First-principles data

harmonic transition-state theory on r²SCAN+rVV10//rev-vdW-DF2 gives SiF2N(CH3)2* → SiFN(CH3)2* + F* on Co/Si-terminated CoSi2(110) (remark: the same calculation in rev-vdW-DF2 missed its lab check on barriers) a lg(k_fwd/s⁻¹) at 200 °C of 5.4, a lg(k_fwd/s⁻¹) at 300 °C of 6.8 and a lg(k_fwd/s⁻¹) at 400 °C of 7.8.